Calculated properties

Li2PbNAs (space group #123), +1% biaxial strain in the (001) plane, other dimensions held by GGA-PBE -> mean NN distance 2.331 Å, d_min(Pb–first shell) 2.367 Å, maximum distance from Pb to its first-shell neighbors 2.367 Å
V2Co3Cu3 (space group #12), -4.5% uniaxial strain along [001], other dimensions held by GGA-PBEsol -> mean NN distance 2.400 Å, d_min(Co–first shell) 2.397 Å, maximum distance from Co to its first-shell neighbors 2.589 Å